| Formula | Case | Functional | Remark | Integrated IR absorption intensity per cell, summed over both in-plane polarisations [km/mol] |
|---|---|---|---|---|
| hydroxylated (101) face of α-cristobalite SiO2 with 4.9 OH nm⁻² present as single silanols | band of the S-H stretch of SH bonded to Hf (one mode per cell) at the reacting site after the step O-HfCl3* + H2S → O-HfCl2(SH)* + HCl (earlier: HfCl4 binds at O-H and loses Cl as HCl), slab model with a cell area of 1.6 nm² | GGA-PBEsol | not checked against measurements; the product may have lower forms; rough, from few k-points | 2.5 |